DFT results

dissociative electron attachment to gas-phase HfF(OH)3 yielding Hf(OH)3⁻ + F by CCSD(T)//ωB97X-D3(BJ) (remark: not checked against measurements) => minimum energy thermochemically required for the reaction at 0 K 6.39 eV
the gas-phase dissociative ionization e⁻ + InOI → InI⁺ + O + 2 e⁻ by B2GP-PLYP-D3(BJ)//ωB97X-D3(BJ) (remark: not checked against measurements) => minimum energy thermochemically required for the reaction at 0 K 11.11 eV
gas-phase dissociative ionization e⁻ + TaO(OMe)2 → Ta(OMe)2 + O⁺ + 2 e⁻ by ωB97M-V//ωB97X-D3(BJ) (remark: not checked against measurements; a ground state's spin is unsure) => minimum energy thermochemically required for the reaction at 0 K 21.31 eV
gas-phase dissociative electron attachment e⁻ + RhH(chd) → RhH⁻ + chd, chd: 1,3-cyclohexadiene by ωB97M-V//ωB97X-D3(BJ) (remark: not checked against measurements) => minimum energy thermochemically required for the reaction at 0 K 1.18 eV